Formula, Symmetry, Case, Method, Result
MgZr2N3, "Pnma, orthorhombic", "(001) surface, 9.5 Å thick film", PET-MAD-S 1.6 (machine-learned potential), surface energy γ 2.60 J/m^2
WP4, "C2/c, monoclinic", -, r2SCAN+SOC, density of electronic states g(E) within roughly 0.4 eV on either side of the Fermi level 0.120 states/eV per atom
LaZn2GaGe, "Cmme, orthorhombic", "antimony substitutional on germanium, 1-in-6 replacement", SOGGA, density of electronic states g(E) within roughly 0.4 eV on either side of the Fermi level 0.305 states/eV per atom
Sc4PdZnGa2, "R-3m, rhombohedral", -, PBEsol, density of electronic states g(E) within roughly 0.2 eV on either side of the Fermi level 0.579 states/eV per atom; Voigt–Reuss–Hill shear modulus 45.24 GPa; Young's modulus (Voigt–Reuss–Hill average) 117.1 GPa; c11 169.6 GPa; c12 64.41 GPa; c13 49.54 GPa